[HSE06 on r2SCAN geometries] low-density amorphous InGaZnO4 (5.53 g/cm³), O atom (bonded to 2 Ga; to 1 In and 3 Ga without the defect; 2.39 Å from the defect) at an O vacancy (charge 0; the missing O was bonded to 2 In and 2 Ga; nearest metals Ga at 1.7 Å, In at 1.8 Å, In at 2.4 Å, Ga at 2.5 Å and In at 3.3 Å) (remark: such values missed their lab check; a learned potential made the glass): ¹⁷O quadrupolar coupling constant C_Q = 4.16 MHz